Computed values

With r2SCAN+rVV10//rev-vdW-DF2, we obtain for the reaction H2O* → OH* + H* on Al-terminated θ-CuAl2(001) (remark: not checked against measurements) an energy of reaction with all species adsorbed separately of -1.12 eV.
With r2SCAN+rVV10, we obtain for the reaction MeSO3H → O3SMe* + H* (by O-H scission; MeSO3H = methanesulfonic acid) on Mo(110) (clean surface) (surface cell area 1.12 nm²) (remark: not checked against measurements) a reaction energy with the products still adsorbed and the surface annealed, referenced to the separated reactants of -3.54 eV.
With rev-vdW-DF2, we obtain for the reaction SiClOCH(CH3)2* → CH3CH(CH3)O* + SiCl* on Si-terminated C54-TiSi2(111) (remark: not checked against measurements) an energy of reaction with all species adsorbed separately of 0.22 eV.
Calculations on the reaction CH3CH2CHC* → CH3CHCHC* + H* on Ir(211) with r2SCAN+rVV10//rev-vdW-DF2 (remark: not checked against measurements) yield an energy of reaction with all species adsorbed separately of -0.72 eV.
With RPBE//rev-vdW-DF2, we obtain for the reaction Al(CH3CH(CH2)CH3)(Cp)* → Al(Cp)* + CH3CH(CH2)CH3* on Al-terminated RuAl(100) (remark: this method puts whole depositions too far uphill) an energy of reaction with all species adsorbed separately of -0.16 eV.
Calculations on the reaction NH2* + AcOH → OAc* + NH3 (AcOH = acetic acid) on AlN(0001), with NH2 on three in four of the top Al atoms and NH3 on the rest (1.00 nm² cell) with r2SCAN+rVV10 (remark: not checked against measurements; the polar slab has an unscreened field) yield a ΔE, separated reactants → adsorbed products of -0.94 eV, a reaction energy between isolated reactants and isolated products of -0.65 eV and an E$_{des}$ of the gaseous product of 0.29 eV.
Calculations on SiH$_{2}$Br(a) → SiH$_{2}$(a) + Br(a) on the Si-terminated (10-12) face of NbSi$_{2}$ with r2SCAN+rVV10//rev-vdW-DF2 (remark: not checked against measurements) yield an energy of reaction with all species adsorbed separately of -0.63 eV.
With r2SCAN+rVV10//rev-vdW-DF2, we obtain for the dissociation of adsorbed CH$_{2}$ICHO into adsorbed CH$_{2}$ICH and O on Ru(0001) (remark: not checked against measurements) an energy of reaction with all species adsorbed separately of -1.09 eV.
Calculations on CHCHCHCHCH* → CHCHCHCH* + CH* on N/Ti-terminated TiN(100) with r2SCAN+rVV10//rev-vdW-DF2 (remark: not checked against measurements) yield an energy of reaction with all species adsorbed separately of 1.12 eV.
Calculations on AlH(CH$_{3}$)$_{2}$F(a) → AlH(CH$_{3}$)$_{2}$(a) + F(a) on the Al-terminated (110) face of Al$_{3}$Ti with optB88-vdW//rev-vdW-DF2 (remark: this method puts whole depositions too far uphill) yield an energy of reaction with all species adsorbed separately of 0.48 eV.
With RPBE//rev-vdW-DF2, we obtain for the reaction Rh(Me-amd)(CO)2* + O* → Rh(CO)2* + CH3NC(CH3)(O)NCH3* on Rh(111) (Me-amd: N,N'-dimethylacetamidinate) (remark: this method puts whole depositions too far uphill) an energy of reaction with all species adsorbed separately of 1.00 eV.
Calculations on the reaction O-[C4H12NSi]* + HfCl4 → O-HfCl3* + [C4H12NSi]Cl at a full inhibitor layer of bis(dimethylamino)dimethylsilane (bound by SiMe2(NMe2)2 + H* → SiC4H12N* + C2H7N; 1.8 per nm²) on non-crystalline Al$_{2}$O$_{3}$ with 7.2 surface OH groups per square nanometer (surface cell area 1.11 nm²) with r2SCAN+rVV10 (remark: not checked against measurements; one patch of a glass that a learned potential made; the separated products may be too high; the slab has a lower form) yield a reaction energy between isolated reactants and isolated products of -0.65 eV.
Calculations on H atom transfer from adsorbed CH$_{3}$C to the Si-terminated (112) surface of tetragonal WSi$_{2}$, leaving CH$_{2}$C* with optB88-vdW//rev-vdW-DF2 (remark: not checked against measurements; the surface itself rearranges) yield an energy of reaction with all species adsorbed separately of 0.17 eV.
With rev-vdW-DF2//r2SCAN+rVV10, we obtain for the reaction MoOCl4 → MoOCl3* + Cl* (opening one of the surface's Si-Si bonds) on Si(100) (2×1) reconstructed surface with every dimer atom capped by one H (surface cell area 1.18 nm²) (remark: not checked against measurements; the path was followed in a higher electronic state) a ΔE, separated reactants → adsorbed products of -1.12 eV.
Calculations on the reaction Si-H + HF → Si-F + H2 of one molecule with one Si-H bond in silicon (amorphous, hydrogenated, 10 at.% H, cell formula H$_{12}$Si$_{108}$) (at one 1.5 Å bond picked for a low product, with the attacked Si bonded to 1 H and 3 Si, and the leaving H to 1 Si) with r2SCAN+rVV10 (remark: this method missed its lab check on reaction energies; a learned potential made the glass; some cells of the glass have a lower form) yield a reaction energy ΔE (from the isolated molecule and bare glass, byproduct released as gas, negative if favorable) of -1.16 eV.
With PBE0-D3(BJ) on r2SCAN+rVV10 geometries, we obtain for the reaction Zr-O + HF → Zr-F + H-O of one molecule with one Zr-O bond in a-Zr$_{2}$Al$_{2}$O$_{7}$ (at one 2.12 Å bond chosen for a low-lying TS, where the attacked Zr has 6 O neighbors and the leaving O has 2 Al and 1 Zr, at 108° and 130° to the bond) (remark: the same calculation in r2SCAN+rVV10 missed its lab check on reaction energies; a learned potential made the glass; other bonds change too; the search is unsure in glasses with a metal; the molecule falls apart with no barrier; the attacked bond doesn't fully break) a Δ$_{r}$E relative to the infinitely separated molecule and glass, negative if exoergic of -0.79 eV.